First-principles data

With r2SCAN+D3(BJ), we obtain for MgZnScAs2 (P3m1) (remark: doubtful: it includes the strain energy of another functional's geometry) an energy relative to the composition-weighted average of Mg2ScAs2 and Zn2ScAs2 in their P-3m1 forms of -7.896 meV/atom.